Simulation summary

Formula, Space group, Functional, Remark, Carrier thermal conductivity at 300 K according to the Wiedemann–Franz law [W/(m·K)], Pugh ratio (K/G), Longitudinal wave speed cL [km s⁻¹], Transverse speed of sound [km s⁻¹], Average speed of sound [km s⁻¹], Characteristic Debye temperature Θ [K], Amorphous limit of the lattice thermal conductivity [W/(m·K)]
Tb2Ni3Si5, Ibam, DFT-r2SCAN, "metallic, and in good metals electrons carry most of the heat", 32, 1.68, 6.06, 3.49, 3.87, 469, 1.2